Computed values

Crystal; Symmetry; Functional; Result
Sc3TcC4; Immm; DFT (r2SCAN); formation enthalpy -0.57 eV/atom
CsY5CoI8; P2/m; DFT (r2SCAN); "volumetric mass density 4.91 g/cc; energy above the convex hull of competing phases 9 meV per atom; cohesive energy of the solid 3.74 eV/atom"
Heusler Co2MnGa; Fm-3m; DFT (r2SCAN); "volumetric mass density 8.80 g/cc; cohesive energy of the solid 4.10 eV/atom; Fermi-level density of states 0.60 per eV per atom"
MnRhSn; P4/nmm; DFT (r2SCAN); formation enthalpy -0.37 eV/atom